With B2GP-PLYP-D3(BJ)//ωB97X-D3(BJ), we obtain for the gas-phase dissociative ionization e⁻ + Hf(OH) → Hf⁺ + OH + 2 e⁻ (remark: not checked against measurements; an atom's spin-orbit lowering may be too small) a thermochemical threshold at 0 K of 12.17 eV.

Calculations on the reaction SiF3Br(g) + e⁻ → SiF2Br⁺(g) + F⁻(g) + e⁻ with PBE0-D3(BJ)//ωB97X-D3(BJ) (remark: not checked against measurements) yield a thermochemical threshold at 0 K of 11.82 eV.

With PBE0-D3(BJ)//ωB97X-D3(BJ), we obtain for the gas-phase ion-pair formation e⁻ + SiH3(vinyl) → SiH3⁻ + C2H3⁺ + e⁻ (remark: not checked against measurements) a thermochemical threshold at 0 K of 11.32 eV.

Calculations on the gas-phase dissociative electron attachment e⁻ + CuCp(NMe3) → CuCp⁻ + NMe3 with B2GP-PLYP-D3(BJ)//ωB97X-D3(BJ) (remark: not checked against measurements; a structure keeps a stray imaginary mode) yield a thermochemical threshold at 0 K of 0.88 eV.

With r2SCAN-D4//ωB97X-D3(BJ), we obtain for the EI fragmentation Zr(SiCl3)Cl3 + e⁻ → [SiCl3]⁺ + ZrCl3 + 2e⁻ (gas phase) (remark: not checked against measurements) a thermochemical threshold at 0 K of 10.29 eV.

With CCSD(T)//ωB97X-D3(BJ), we obtain for the reaction MoF3Cl2(g) + e⁻ → MoF3Cl⁺(g) + Cl⁻(g) + e⁻ (remark: not checked against measurements; some of this molecule's thresholds have a large triples correction) a thermochemical threshold at 0 K of 8.24 eV.

With PBE0-D3(BJ)//ωB97X-D3(BJ), we obtain for the gas-phase dissociative ionization e⁻ + Si(NEt2)2 → Si(NEt2) + NEt2⁺ (rearranged) + 2 e⁻ (remark: not checked against measurements) a thermochemical threshold at 0 K of 8.47 eV.

With PBE0-D3(BJ)//ωB97X-D3(BJ), we obtain for the gas-phase dissociative electron attachment e⁻ + CF2=C=CF2 → C3F3⁻ + F (parent molecule: tetrafluoroallene) (remark: not checked against measurements) a thermochemical threshold at 0 K of 3.11 eV.

With r2SCAN-D4//ωB97X-D3(BJ), we obtain for the gas-phase dissociative ionization e⁻ + CoCl2(OMe2) → CoCl2⁺ + Me2O + 2 e⁻ (remark: not checked against measurements) a thermochemical threshold at 0 K of 10.79 eV.

Calculations on the reaction V(NH2)3(g) + e⁻ → V(NH2)2⁺(g) + NH2⁻(g) + e⁻ with r2SCAN-D4//ωB97X-D3(BJ) (remark: not checked against measurements) yield a thermochemical threshold at 0 K of 9.61 eV.

With r2SCAN-D4//ωB97X-D3(BJ), we obtain for the gas-phase dissociative electron attachment e⁻ + Si(OH)(OEt)2 → Si(OEt)2 + OH⁻ (remark: not checked against measurements) a thermochemical threshold at 0 K of 1.94 eV.

With PBE0-D3(BJ)//ωB97X-D3(BJ), we obtain for the gas-phase ion-pair formation e⁻ + ZnH(iPr) → ZnH⁻ + iPr⁺ + e⁻ (remark: not checked against measurements) a thermochemical threshold at 0 K of 9.09 eV.

Calculations on F⁻ production by DEA to gas-phase SbOF2 with SbOF as the neutral fragment with B2GP-PLYP-D3(BJ)//ωB97X-D3(BJ) (remark: not checked against measurements) yield a thermochemical threshold at 0 K of -0.55 eV.

With ωB97M-V//ωB97X-D3(BJ), we obtain for the gas-phase dissociative electron attachment e⁻ + GeHMeCl → GeHCl + CH3⁻ (remark: not checked against measurements) a thermochemical threshold at 0 K of 1.67 eV.

With PBE0-D3(BJ)//ωB97X-D3(BJ), we obtain for the gas-phase reaction e + MoH2F2 → MoHF2 + H⁺ + 2e (remark: not checked against measurements; a ground state's spin is unsure) a thermochemical threshold at 0 K of 16.13 eV.

With B2GP-PLYP-D3(BJ)//ωB97X-D3(BJ), we obtain for the gas-phase ion-pair formation e⁻ + Zr(OtBu)3 → Zr(OtBu)2⁺ + OtBu⁻ + e⁻ (remark: not checked against measurements) a thermochemical threshold at 0 K of 8.99 eV.

With PBE0-D3(BJ)//ωB97X-D3(BJ), we obtain for the gas-phase dissociative ionization e⁻ + Ir(EtCp)(cod) → Ir(EtCp) + cod⁺ + 2 e⁻ (cod: 1,5-cyclooctadiene) (remark: not checked against measurements) a thermochemical threshold at 0 K of 13.68 eV.

Calculations on the gas-phase dissociative ionization e⁻ + ZrFCl2 → ZrCl2⁺ + F + 2 e⁻ with r2SCAN-D4//ωB97X-D3(BJ) (remark: not checked against measurements) yield a thermochemical threshold at 0 K of 14.03 eV.

Calculations on the gas-phase ion-pair formation e⁻ + isoprene → CH3CCH2⁺ + C2H3⁻ + e⁻ (parent molecule: 2-methyl-1,3-butadiene) with PBE0-D3(BJ)//ωB97X-D3(BJ) (remark: not checked against measurements) yield a thermochemical threshold at 0 K of 11.68 eV.

With B2GP-PLYP-D3(BJ)//ωB97X-D3(BJ), we obtain for the gas-phase dissociative electron attachment e⁻ + SeMe(SMe) → Se(SMe)⁻ + CH3 (remark: not checked against measurements) a thermochemical threshold at 0 K of 0.44 eV.

Calculations on the gas-phase ion-pair formation e⁻ + ZrF(NH2) → Zr(NH2)⁺ + F⁻ + e⁻ with r2SCAN-D4//ωB97X-D3(BJ) (remark: not checked against measurements; a ground state's spin is unsure) yield a thermochemical threshold at 0 K of 9.46 eV.

Calculations on the reaction GaBrI(g) + e⁻ → GaBr⁺(g) + I⁻(g) + e⁻ with PBE0-D3(BJ)//ωB97X-D3(BJ) (remark: not checked against measurements) yield a thermochemical threshold at 0 K of 7.64 eV.

Calculations on the reaction InClBr2(g) + e⁻ → InClBr⁺(g) + Br⁻(g) + e⁻ with PBE0-D3(BJ)//ωB97X-D3(BJ) (remark: not checked against measurements) yield a thermochemical threshold at 0 K of 7.84 eV.

Calculations on the gas-phase dissociative electron attachment e⁻ + InMe2(OSiH3) → InMe2 + SiH3O⁻ with r2SCAN-D4//ωB97X-D3(BJ) (remark: not checked against measurements) yield a thermochemical threshold at 0 K of 1.01 eV.

Calculations on the dissociative attachment process e + TiOI → O + TiI⁻ in the gas phase with CCSD(T)//ωB97X-D3(BJ) (remark: not checked against measurements; some of this molecule's thresholds have a large triples correction) yield a thermochemical threshold at 0 K of 5.88 eV.

With r2SCAN-D4//ωB97X-D3(BJ), we obtain for I⁻ production by DEA to gas-phase AlH2I with AlH2 as the neutral fragment (remark: not checked against measurements) a thermochemical threshold at 0 K of 0.55 eV.

With B2GP-PLYP-D3(BJ)//ωB97X-D3(BJ), we obtain for the reaction CFI3(g) + e⁻ → CFI2⁺(g) + I⁻(g) + e⁻ (remark: not checked against measurements) a thermochemical threshold at 0 K of 6.52 eV.

With CCSD(T)//ωB97X-D3(BJ), we obtain for the EI fragmentation ScI2(OH) + e⁻ → [OH]⁺ + ScI2 + 2e⁻ (gas phase) (remark: not checked against measurements) a thermochemical threshold at 0 K of 18.69 eV.

With r2SCAN-D4//ωB97X-D3(BJ), we obtain for Br⁻ production by DEA to gas-phase CBrI with CI as the neutral fragment (remark: not checked against measurements) a thermochemical threshold at 0 K of -0.53 eV.

Calculations on the dissociative attachment process e + CCl2BrI → Cl + CClBrI⁻ in the gas phase with CCSD(T)//ωB97X-D3(BJ) (remark: not checked against measurements) yield a thermochemical threshold at 0 K of 0.53 eV.

With CCSD(T)//ωB97X-D3(BJ), we obtain for the dissociative attachment process e + CFClI2 → I + CFClI⁻ in the gas phase (remark: not checked against measurements) a thermochemical threshold at 0 K of -0.51 eV.

Calculations on the gas-phase dissociative ionization e⁻ + Rh(Me-amd)(C2H4) → Rh(Me-amd)⁺ + C2H4 + 2 e⁻ (Me-amd: N,N'-dimethylacetamidinato) with B2GP-PLYP-D3(BJ)//ωB97X-D3(BJ) (remark: not checked against measurements) yield a thermochemical threshold at 0 K of 8.48 eV.